Calculated properties

Mn<sub>2</sub>OF<sub>3</sub> (space group Pnma); r2SCAN+U; antiferromagnetic transition temperature: 58 K; magnetic ordering temperature in the mean-field approximation: 210 K; Weiss constant θ: 90 K
C<sub>32</sub>H<sub>30</sub>CoN<sub>2</sub>O<sub>10</sub> (space group P-1); r2SCAN+rVV10; number of electrons in occupied 2p states per C atom: 2.6; normalized first moment of the occupied C 2p projected density of states about the VBM: -5.85 eV; number of electrons in occupied 2p states per O atom: 4.7; normalized first moment of the occupied O 2p projected density of states about the VBM: -4.89 eV